Simulation summary

gas-phase abstraction Co(tmeda)Cl2 + H → Co(tmeda)Cl + HCl, tmeda: tetramethylethylenediamine / ωB97X-D3(BJ) / Hirshfeld charge of Co in the first product -0.02 e / H-Cl bond length in the second product (bond formed by the reaction) 1.28 angstrom / Mayer bond order (MBO) of the newly formed H–Cl bond in the second product 0.99